near-interface oxygen vacancy in a-SiO₂/a-InGaZnO₄, structural model 2 (1.2 Å into the amorphous InGaZnO4 from interface 1, at a site bonded to 1 In + 2 Zn) was studied in HSE (remark: one site in one model; one charge is only metastable; the defect moves or rebonds away from this site; a nearby site is lower; not converged with the cell's size; a lower structure may be missing; this method missed its lab check), where its +2/+1 trap level above the valence band edge of amorphous InGaZnO₄ equals 3.63 eV, its conduction band minimum of amorphous InGaZnO₄ minus the (+2/+1) charge transition level equals -1.01 eV, its +2/+1 trap level above the valence band edge of amorphous SiO₂ equals 5.10 eV and its conduction band minimum of amorphous SiO₂ minus the (+2/+1) charge transition level equals 2.37 eV.

near-interfacial V_O defect with one N atom added, a-Al₂O₃ on a-InGaZnO₄ (0.4 Å into the amorphous Al2O3 from interface 2) was studied in r²SCAN (remark: one site in one model; includes a wider rearrangement of the stack; the same calculation in HSE06 missed its lab check), where its +2/-1 trap level above the valence band edge of amorphous InGaZnO₄ equals 1.02 eV.